Calculated properties

Within SCAN+rVV10, Y<sub>3</sub>Au<sub>7</sub>Ga<sub>4</sub> (P-1, #2) is found to have a density of states within about 0.4 eV of the Fermi level of 0.431 states/eV per atom.
Within LDA, tungsten on the scandium site (WSc) in ScGaAl (P-6m2, #187) (1 out of 12) (remark: doubtful: it includes the strain energy of another functional's geometry) is found to have a substitution energy of 3.00 eV.
Within HSE12, the (100) surface of Fe5Ga (Cmmm) (5.9 Å film) is found to have a magnetic moment of 2.47 μB per atom.
A neutral ruthenium vacancy (VRu) (next to 6 Al and 2 Ti) in TiRu<sub>6</sub>Al<sub>5</sub> (I4/mmm, #139) (24-atom supercell, referenced to the pure elements) was studied in GGA-PBEsol, where its formation energy equals 1.61 eV.
Within r2SCAN+D3(BJ), a two-dimensional structure of ordered Hf<sub>0.5</sub>Ti<sub>0.5</sub>Te<sub>2</sub> (P2/m, #10) (layer number N = 1) is found to have a formation energy of -0.79 eV per atom.
The (110) surface of Pt2Pd3Cu (P4/mmm) (7.8 Å film) was studied in r2SCAN+SOC, where its work function equals 5.18 eV.
A neutral O vacancy in K3WO3F3 (R3) (30-atom cell) was studied in r²SCAN (remark: doubtful: a reported test of magnetic order or of stability may not show what is said of it), where its largest shift of a host atom equals 0.833 Å.
Neutral niobium on the silicon site (NbSi) in Nb<sub>5</sub>Fe<sub>4</sub>Si<sub>4</sub> (I4/m, #87) (26-atom supercell) was studied in r²SCAN, where its mean outward shift of the defect site's first shell of neighbours equals 0.054 Å and its largest shift of a host atom equals 0.139 Å.
Within HSE, the (010) surface of InBi (Pmmn) (11.3 Å film) is found to have a work function of 4.05 eV.
Within MACE-MPA-0 (machine-learned potential), a Ba<sub>2</sub>CaBiO<sub>6</sub>(11-20) slab (R-3, #148) (d<sub>slab</sub> = 12.3 Å) is found to have a surface energy of 0.70 J/m².
Antimony on the bismuth site (SbBi) (site 2 of 2) in SrBi<sub>2</sub>HfO<sub>6</sub> (R3, #146) (1 out of 6) was studied in GGA-PBEsol, where its calculated widest gap near the Fermi level equals 2.743 eV and its calculated gap between filled and empty levels equals 2.743 eV.
Manganese on the iridium site (MnIr) in NiAs-type IrSn (Mn doping level: 5.56%) was studied in r²SCAN, where its density of states within about 0.4 eV of the Fermi level equals 0.421 states/eV per atom, its spin polarisation near the Fermi level equals -5.62 %, its net spin moment of the cell equals 4.056 μB and its largest spin moment on one atom equals 4.048 μB.
a CaGaI<sub>3</sub>(110) slab (C2/m, #12) (d<sub>slab</sub> = 12.9 Å) was studied in r²SCAN, where its mean distance to the nearest neighbour equals 3.066 Å, its distance between the film's outermost nuclei equals 12.32 Å and its shortest distance between two atoms equals 2.897 Å.
Within r2SCAN+D3(BJ)-ATM, tetragonal zircon BiVO<sub>4</sub> is found to have a formation energy of -2.13 eV per atom.
Bismuth on the germanium site (BiGe) in GeS<sub>2</sub> (P4<sub>2</sub>/nmc, #137) (1 out of 8) was studied in HSE06+D3(BJ), where its calculated widest gap near the Fermi level equals 1.191 eV and its calculated gap between filled and empty levels equals 0.000 eV. Experimentally, undoped GeS2 (amorphous) has an optical gap of 3.15 eV.
KHgS (C2/m, #12) was studied in optB88-vdW (remark: doubtful: it includes the strain energy of another functional's geometry), where its formation energy equals -0.79 eV per atom.
Within r2SCAN+rVV10, neutral nickel on the zinc site (NiZn) in BaNi<sub>3</sub>Zn<sub>2</sub> (P6/mmm, #191) (36-atom supercell, referenced to the pure elements) is found to have a formation energy of 0.73 eV.
Within GGA-PBEsol, an InSnI<sub>3</sub>(001) slab (C2/m, #12) (d<sub>slab</sub> = 11.6 Å) is found to have a surface energy of 0.08 J/m².
Neutral ruthenium on the gallium site (RuGa) in YRu<sub>2</sub>Ga<sub>2</sub>B (P4/mmm, #123) (24-atom supercell) was studied in optB88-vdW, where its density of states within about 0.4 eV of the Fermi level equals 0.484 states/eV per atom.
Zr<sub>4</sub>O (R-3, #148) was studied in HSE, where its density of states within about 0.4 eV of the Fermi level equals 0.399 states/eV per atom.
A neutral antimony vacancy (VSb) (5-fold site) in Sr<sub>2</sub>YRh<sub>4</sub>Sb<sub>3</sub> (P-4m2, #115) (30-atom supercell, referenced to the pure elements) was studied in PET-OMat-S (machine-learned potential), where its formation energy equals 3.27 eV.
A neutral bismuth vacancy (VBi) in cubic K<sub>3</sub>Bi (32-atom supercell) was studied in HSEsol, where its net spin moment of the cell equals 1 μB and its largest spin moment on one atom equals 0.071 μB.
The (100) surface of Pu2Pd2In (P4/mbm) (3.7 Å film) was studied in GGA-PBEsol (remark: not the ground state), where its work function equals 3.05 eV.
Within r²SCAN, arsenic on the indium site (AsIn) in D019 Ti<sub>3</sub>In (P6<sub>3</sub>/mmc, #194) (As doping level: 25%) is found to have a density of states within about 0.4 eV of the Fermi level of 1.030 states/eV per atom.